Simulation summary

- Ti4Fe8SnC3 (space group Pm-3m): PET-OMat-S (machine-learned potential) (remark: doubtful: the cell and its end members may not have kept one structure) TiFe2Sn–TiFe2C mixing energy (Fm-3m endmembers as reference) 121.7 meV/atom